Simulation summary

Crystal  System  Theory  Remark  E_seg^FS (substitutional site in bulk Mo → as-cleaved surface site, negative = bound) [eV]
Ru at the Σ13 (510)[001] symmetric tilt grain boundary in bcc Mo  one solute atom per 0.76 nm²  r²SCAN  not checked against measurements  -1.11